{"compound": "gaseous C2F4⁺", "system": "doublet, cation of: tetrafluoroethylene", "method": "ωB97X-D3(BJ)", "zero-point energy [eV]": 0.624, "lowest harmonic wavenumber [cm-1]": 147, "highest harmonic wavenumber [cm-1]": 1759}
{"compound": "gaseous GeCl(OEt)⁺", "system": "doublet, cation of: chloro(ethoxo)germanium", "method": "ωB97X-D3(BJ)", "zero-point energy [eV]": 1.953}
{"compound": "clean (110) surface of RuAl", "system": "C atom (in C2H6Si; bonded to 3 H and Si; one of 2 alike) of reacted SiMe3Cl (split into C2H6Si (on Ru), CH3 (on Ru) and Cl (on Al and Ru)), θ = 1.00 nm⁻²", "method": "r2SCAN ΔSCF on r2SCAN+rVV10 geometries", "remark": "not checked against measurements; other products may be lower", "core-level C 1s binding-energy shift (relative to C bonded to 3 H and Si in gaseous SiMe3Cl, after adding the adsorbate-free surface's work function) [eV]": -1.92, "initial-state part of the C 1s shift (relative to C bonded to 3 H and Si in gaseous SiMe3Cl, after adding the adsorbate-free surface's work function) [eV]": 0.32, "final-state (screening) part of the C 1s shift (relative to C bonded to 3 H and Si in gaseous SiMe3Cl, after adding the adsorbate-free surface's work function) [eV]": -2.24}
{"compound": "Ru", "space_group": "#194", "system": "freestanding 1.71-nm-thick (0001)-oriented thin film, slab of 8 atomic layers, ordered N adlayer (7.9 atoms/nm²) on the top surface", "method": "DFT (r2SCAN)", "density of states at the Fermi level (per atom of the conductor) [states/(eV atom)]": 0.903}
{"compound": "amorphous SiO2 with 4.1 OH per nm²", "system": "reaction O-H* + MoOCl4 → O-MoOCl3* + HCl at a full inhibitor layer of butylphosphonic acid (bound by BuPO3H2 + OH* → PC4H10O3* + H2O; 3.4 per nm²), 1.45 nm² cell, gas at 10 Pa", "method": "transition-state theory on HSE06-D3(BJ)//r2SCAN+rVV10", "remark": "not checked against measurements; from a constrained structure, not a true saddle; one patch of a glass that a learned potential made; the slab has a lower form; the true top may be higher; with estimated vibrations", "log10 of the rate constant of the reaction from the adsorbed state in s⁻¹ (400 °C)": -11.0}
{"compound": "a-In–Ga–Zn–O with cation ratio In:Ga:Zn = 2:1:2", "system": "O atom (bonded to 3 In; 3.78 Å from the defect) at interstitial H (charge +1; as a hydroxyl; nearest metals In at 2.6 Å, In at 2.7 Å, Zn at 2.7 Å, Zn at 2.8 Å and Zn at 3.0 Å)", "method": "DFT (r2SCAN)", "remark": "such values missed their lab check; a learned potential made the glass", "quadrupole coupling C_Q of ¹⁷O [MHz]": 5.71, "field-gradient asymmetry η": 0.10}
{"compound": "rutile TiO2 with 1 Al for Ti and 1 Ta for Ti in 8 formula units", "system": "lowest arrangement found, (101) film clamped to the lattice of MoO2, space group P1", "method": "r2SCAN+rVV10", "remark": "not checked against measurements; for one orientation of the dopants", "mean bond length of Ti [Å]": 1.950, "shortest bond of Ti [Å]": 1.782, "effective coordination number of Ti": 5.3, "largest displacement of Ti from its ideal site [Å]": 0.23, "mean bond length of Al [Å]": 1.938, "shortest bond of Al [Å]": 1.881}
{"compound": "gas-phase dissociative electron attachment e⁻ + Sn(OH)(OiPr) → Sn(OH)⁻ + OiPr", "method": "r2SCAN-D4//ωB97X-D3(BJ)", "remark": "not checked against measurements", "thermochemical threshold energy at 0 K [eV]": 2.50}
{"compound": "beta-Si₃N₄", "system": "point defect Sb_Si, total spin moment of 1 μB in the 0 charge state and 0 μB in the -1 charge state, with a metastable structure in the -1 charge state", "method": "hybrid DFT (HSE06)", "remark": "one charge is never the lowest (negative U)", "mass-weighted displacement ΔQ between the charge states (0/-1) [amu^½ Å]": 2.62, "largest displacement of an atom between the charge states (0/-1) [Å]": 0.31}
{"compound": "polar orthorhombic (Pca21) ZrO2 with Si on 6.25% of the cation sites", "system": "clamped to the polar phase's (001) plane at 0% biaxial strain, in its own lowest orientation, one quasi-random Zr30Si2O64 cell", "method": "DFT-PBEsol", "remark": "not checked against measurements", "energy relative to the monoclinic film [meV per formula unit]": 23.5}
{"compound": "otherwise H-covered 4H-SiC(0001) with bilayer steps", "system": "reaction H2(g) + Cl* → H* + HCl(g) (exchange with a surface group; the two bonds swap partners) at a surface C atom at a step's edge, a neighbouring C bears H, 2.62 nm² cell", "method": "r2SCAN+rVV10", "remark": "not checked against measurements; other bonds change too", "reaction energy (from the separated reactants to the separated products) [eV]": -1.20, "reaction energy (from the separated reactants to the adsorbed products, before desorption) [eV]": -1.40, "desorption energy of the gaseous product [eV]": 0.20}
{"compound": "non-polar orthorhombic (Pbcn) HfO2 with Ce on 6.25% of the cation sites", "system": "clamped to the polar phase's (001) plane at +2% biaxial strain, in its own lowest orientation, one quasi-random Hf30Ce2O64 cell", "method": "r2SCAN+rVV10", "remark": "not checked against measurements", "energy relative to the polar Pca21 film [meV per formula unit]": 119.1}
{"compound": "Ga₂O₃ in the amorphous phase", "system": "O atom (bonded to 3 Ga; 1.67 Å from the defect) at interstitial H (charge -1; as a hydroxyl; nearest metals Ga at 2.4 Å, Ga at 2.7 Å, Ga at 2.8 Å, Ga at 2.9 Å and Ga at 3.1 Å)", "method": "LAK on r2SCAN geometries", "remark": "such values missed their lab check; a learned potential made the glass; metals trap two of the electrons, and in HSE06 such forms are almost never as stable as charge +1", "quadrupole coupling C_Q of ¹⁷O [MHz]": 4.40}
{"compound": "Ru at the Σ13 (431)[-111] symmetric tilt grain boundary in bcc Mo", "system": "most stable site, one solute atom per 1.01 nm²", "method": "DFT (r2SCAN)", "shortest Ru-Mo distance from the solute [Å]": 2.47, "Bader charge of the Ru solute [e]": -1.00, "Voronoi volume of the Ru solute [Å³]": 15.3}
{"compound": "the reaction SiCH3* + H* → CH4* + Si* on Si-terminated MnP-type RhSi(011) (axes b < a < c)", "method": "r2SCAN+rVV10//rev-vdW-DF2", "remark": "not checked against measurements", "reaction energy (each species adsorbed separately) [eV]": 0.25}
{"compound": "amorphous fluorinated silicon oxide (SiOF) with 7 at.% fluorine (simulation cell Si₃₆F₈O₆₈)", "system": "reaction Si-O + NH3 → Si-NH2 + H-O of one molecule with one Si-O bond, a single typical 1.62 Å bond between the attacked Si (bound to 4 O) and the leaving O (bound to 2 Si, bond angle 141°)", "method": "r2SCAN+rVV10", "remark": "the glass is a bond-switching model", "zero-point correction to the energy of the molecule beside the bond before it reacts (relative to the free gas and the empty glass) [eV]": 0.06, "zero-point correction to the transition-state energy (relative to the free gas and the empty glass) [eV]": 0.09, "zero-point correction to the reaction energy (from the free gas and the empty glass) [eV]": 0.08}
{"compound": "an isolated pair of neutral Na and Re atoms", "system": "lowest electronic state found, relative to the separate atoms", "method": "scalar-relativistic CCSD(T)", "remark": "not checked against measurements", "interaction energy (0.3 Å apart) [eV]": 5008.7, "interaction energy (0.35 Å apart) [eV]": 3334.4, "interaction energy (0.4 Å apart) [eV]": 2314.5, "interaction energy (0.45 Å apart) [eV]": 1654.9, "interaction energy (0.5 Å apart) [eV]": 1202.8, "interaction energy (0.6 Å apart) [eV]": 653.4}
{"compound": "LiTi3S6", "space_group": "P-3m1", "system": "r2SCAN structure", "method": "LAK + Boltzmann transport with a constant mean free path", "remark": "the same calculation in r2SCAN missed its lab check; without dispersion, so weakly bound layers or chains may lie too far apart; so anisotropic that a polycrystal's value can lie far from the mean; numerically unsure, as it hardly conducts in one direction", "ordinary weak-field Hall coefficient at 295 K (negative if electron-like) (field along a) [×10⁻¹⁰ m³/C]": -7.91, "ordinary weak-field Hall coefficient at 295 K (negative if electron-like) (field along c) [×10⁻¹⁰ m³/C]": -8.82, "ordinary weak-field Hall coefficient at 295 K (negative if electron-like) (averaged over directions) [×10⁻¹⁰ m³/C]": -8.21}
{"compound": "RP-phase Sr₅Ti₄O₁₃", "system": "(001) film at -2% biaxial strain, space group Ccce, the ideal Ruddlesden-Popper cell's axes a ≤ b", "method": "r2SCAN+rVV10", "remark": "not checked against measurements", "lattice constant a [Å]": 3.815, "lattice constant b [Å]": 3.815, "lattice constant c [Å]": 36.449, "volume per formula unit [Å³]": 265.23, "mean bond angle at the anions that join octahedra [degrees]": 172.2}
{"compound": "OSiO(ads) → SiO(ads) + O(ads) on Al₃Sc(111) with mixed Al/Sc termination", "method": "optB88-vdW//rev-vdW-DF2", "remark": "the same calculation in rev-vdW-DF2 missed its lab check", "activation barrier from the adsorbed reactant [eV]": 0.17}
{"compound": "cluster of 6 Rh atoms on a single layer of 1T-SnS₂", "system": "lowest-energy isomer identified, without surface reaction", "method": "r2SCAN+rVV10", "remark": "this method missed its lab check; a larger cell may hold a lower, longer shape; rests on an intact structure that is metastable against reacting with the surface", "binding energy per atom against isolated adatoms (positive if bound) [eV]": -0.24, "energy per atom relative to the bulk metal [eV]": 1.38, "binding energy per atom against free atoms (positive if bound) [eV]": 4.40, "energy to split into adsorbed clusters of 4 and 2 atoms [eV]": 1.55, "energy to split into adsorbed clusters of 3 and 3 atoms [eV]": 1.60}
{"compound": "short-circuited capacitor of (001)-oriented monoclinic ZrO₂ (space group P21/c) with (110)-oriented tungsten electrodes", "system": "8 cation planes thick, clamped to the polar phase's lattice, twofold axis a along the polar phase's long axis, bcc W strained to fit the film, abrupt single-domain model, planes counted from an interface, mean of both sides", "method": "r2SCAN+rVV10", "remark": "not checked against measurements", "density of states at the Fermi level in cation plane 1 [per eV per cation]": 0.14, "density of states at the Fermi level in cation plane 2 [per eV per cation]": 0.0059, "density of states at the Fermi level in cation plane 3 [per eV per cation]": 0.000405, "density of states at the Fermi level in cation plane 4 [per eV per cation]": 3.4e-05}
{"compound": "cyclo[CH2CH2CH2CHCH] adsorbed on Si-terminated C49-TiSi2(021) (axes a < c < b)", "method": "r2SCAN+rVV10//rev-vdW-DF2", "remark": "the same calculation in rev-vdW-DF2 missed its lab check", "adsorption energy (negative if bound) [eV]": -1.45, "formation energy (against CH4(g) and H2(g)) [eV]": 3.98}
{"compound": "O/TiN(111) (1 ML in bulk-continuation N sites, 1/3 of the O present as OH)", "system": "C atom (in C4H8O; bonded to H, C and O, and to O of the surface) of reacted butanal (turned into C4H9O2 (with OH from the slab, on Ti)), θ = 1.08 nm⁻²", "method": "r2SCAN+rVV10", "remark": "an idealized termination; other products may be lower", "bond length C-H [Å]": 1.09, "bond length C-C [Å]": 1.51, "bond length C-O [Å]": 1.51, "bond length C-O (to the surface) [Å]": 1.37, "height above the adsorbate-free surface's top heavy atom [Å]": 1.5}